First-principles data

Zn2BeTe2Se [Cmc21] was studied in r2SCAN+rVV10, where its magnetization M equals 0.00 μB per atom.
LiPt$_2$Sn$_3$ [P6$_3$/mmc, #194] was studied in r²SCAN, where its magnetization M equals 0.00 μB per atom.
HfSbTe [P4/nmm, #129] was studied in r²SCAN, where its magnetization M equals 0.00 μB per atom.
MnFe$_2$O$_5$ [Cmcm, #63] was studied in r2SCAN+U, where its magnetization M equals 0.00 μB per atom.
HfOS [R-3m, #166] was studied in r2SCAN+rVV10, where its magnetization M equals 0.00 μB per atom.
Within r²SCAN, LaAl$_2$N$_3$ [Cmc2$_1$, #36] is found to have a magnetization M of 0.00 μB per atom.
Within r²SCAN, K$_3$LiGeO$_4$ [P2$_1$/c, #14] is found to have a magnetization M of 0.00 μB per atom.
Within r²SCAN, AgBSe$_2$ [Pna2$_1$, #33] is found to have a magnetization M of 0.00 μB per atom.
Within r2SCAN+rVV10, ZnRh$_2$Se$_4$ [Fd-3m, #227] is found to have a magnetization M of 0.00 μB per atom.
WOsAl [I4mm, #107] was studied in r²SCAN, where its magnetization M equals 0.00 μB per atom.
LiBeN [P2$_1$/c, #14] was studied in vdW-DF3-opt2, where its magnetization M equals 0.00 μB per atom.
YAg$_3$Te$_3$ [R-3, #148] was studied in r2SCAN+rVV10, where its magnetization M equals 0.00 μB per atom.
Ga$_{22}$O$_5$Se$_{23}$ [Cm, #8] was studied in r²SCAN, where its magnetization M equals 0.00 μB per atom.
InBO$_2$ [P1, #1] was studied in r²SCAN, where its magnetization M equals 0.00 μB per atom.
LiNb$_8$O$_{10}$ [I4$_1$/amd, #141] was studied in r²SCAN, where its magnetization M equals 0.00 μB per atom.
Within r²SCAN, Sr$_2$AgInAs$_2$H$_2$ [P-4m2, #115] is found to have a magnetization M of 0.00 μB per atom.
Within r²SCAN, Li$_2$BeGeS$_4$ [I-4, #82] is found to have a magnetization M of 0.00 μB per atom.
Within r²SCAN, CrSi2O5 [Pnma] is found to have a magnetization M of 0.00 μB per atom.
Within r²SCAN, TiFe$_3$Si$_2$ [P-3m1, #164] is found to have a magnetization M of 0.00 μB per atom.
Within r²SCAN, CoFe$_2$Se$_2$S [Pmmn, #59] is found to have a magnetization M of 0.00 μB per atom.
Within HSE06, ZnBe$_2$O$_3$ [Cmc2$_1$, #36] is found to have a magnetization M of 0.00 μB per atom.
Within r²SCAN, LiSc3As2TeS [P21/m] is found to have a magnetization M of 0.00 μB per atom.
LiY$_2$NCl$_2$ [P6$_3$/mmc, #194] was studied in PBEsol, where its magnetization M equals 0.00 μB per atom.
Within r²SCAN, BaSrBiInO$_6$ [P2$_1$, #4] is found to have a magnetization M of 0.00 μB per atom.
GeSe [P3m1, #156] was studied in r2SCAN+D4, where its magnetization M equals 0.00 μB per atom.
Sr$_2$CoO$_2$I$_2$ [I4/mmm, #139] was studied in r2SCAN+U+rVV10, where its magnetization M equals 0.00 μB per atom.
Be$_2$W$_3$O$_8$ [P6$_3$mc, #186] was studied in r²SCAN, where its magnetization M equals 0.00 μB per atom.
Within r2SCAN+rVV10, Cs$_3$Fe$_2$AuAl$_2$H$_{12}$ [P-1, #2] is found to have a magnetization M of 0.00 μB per atom.
W$_2$MoB$_6$ [Cmcm, #63] was studied in r²SCAN, where its magnetization M equals 0.00 μB per atom.
Within r²SCAN, HfBe$_2$ [P6$_3$/mmc, #194] is found to have a magnetization M of 0.00 μB per atom.
Within HSE06, AgCuAl2Se4 [I-42m] is found to have a magnetization M of 0.00 μB per atom.
Within r2SCAN+rVV10, BPH$_6$ [Pmn2$_1$, #31] is found to have a magnetization M of 0.00 μB per atom.